Calculated properties

Compound  Space group  System  Method  Remark  Result
Pb2TiSnO6  P4/mmm, No. 123  -  r²SCAN  -  electron effective mass m* 0.30 m_0
W2MoSiC4  P3m1, No. 156  (11-20) surface plane, 4.7 Å film  HSE06  -  calculated smallest valence-to-conduction band gap at the same k-point 0.505 eV
Au2Ag  Cmcm, No. 63  -  HSE06  -  DOS within ~0.2 eV of E_F 0.244 states/eV per atom
Ba2LaRuO6  P-1, No. 2  Zr_La, 1 in 4  r²SCAN+D3(BJ)  not the ground state; doubtful: it includes the strain energy of another functional's geometry  ΔE_sub -1.2 eV
VMo2C2  R-3m, No. 166  -  r²SCAN  -  average volume per atom 11 A^3/atom
MgV2O5  Cmcm, No. 63  -  r²SCAN  -  formation energy per atom -2.7 eV atom⁻¹
Sr2Pd6BSi  R-3m, No. 166  -  GGA-PBEsol  -  DOS within ~0.4 eV of E_F 0.387 states/eV per atom
BaMg6Ag2Au2  Amm2, No. 38  -  r²SCAN+D4  doubtful: it includes the strain energy of another functional's geometry  formation energy per atom -0.4 eV atom⁻¹
TaNi2S3  P21/m, No. 11  2D sheet, 2 layers  r²SCAN+D3(BJ)  -  vacuum work function 5.4 eV
Cr3Si-type Ti3Pt  -  Zn_Pt, 1 in 8  N12  -  ΔE_sub 2.0 eV
Al3As2Sb  P1, No. 1  Ge_Al (site 4 of 6), 1 in 12  r²SCAN  -  ΔE_sub 1.6 eV
La3ScO6  Amm2, No. 38  (0 1 0) surface plane, 18.7 Å film  MACE-MPA-0 (machine-learned potential)  -  surface energy per unit area 1.5 J/m2
tetragonal ZnV2O4  -  Sn_V, 1 in 8  GGA-PBEsol  -  ΔE_sub 3.0 eV
InAlAsSb  P3m1, No. 156  Pb_In (next to 1 As and 3 Sb), 1 in 8  GGA-PBEsol  -  ΔE_sub 1.0 eV
copper germanate  C2/m, No. 12  -  rVV10  not the ground state  formation energy per atom -1.3 eV atom⁻¹
TlCdCrCl6  P312  -  EV93  -  maximum spin magnetic moment on a single atom 2.898 Bohr magnetons
Ba2Mg3Si4  C2/m  Al substituting for Mg (site 2 of 3), 16.7% Al  r²SCAN  -  DOS within ~0.4 eV of E_F 0.289 states/eV per atom
TiVRhGa  F-43m, No. 216  (1 1 0) surface plane, 6.5 Å film  HSE06  doubtful: this k-mesh is coarse for a metal  vacuum work function 4.4 eV
BaIn2Te4  I422, No. 97  -  r²SCAN+D3(BJ)-ATM  -  average volume per atom 38 A^3/atom
Ti2Te  I4/mmm  (001) surface, 13.1 Å film  HSE06  -  DOS within ~0.2 eV of E_F 0.717 states/eV per atom
Ru2CoAl2  I4/mmm, No. 139  (0 0 1) surface plane, 14.0 Å film  HSE06  -  vacuum work function 3.3 eV
W2Ir9Pd  P4/mmm  Ni substituting for Pd, 1 in 4  PET-OMat-S (machine-learned potential)  -  ΔE_sub -0.1 eV
HfTa2AlC4  P1, No. 1  -  LDA  -  DOS within ~0.4 eV of E_F 0.188 states/eV per atom
CsInBiH  P3m1, No. 156  (11-20) surface plane, 9.5 Å film  r²SCAN  -  surface energy per unit area 0.3 J/m2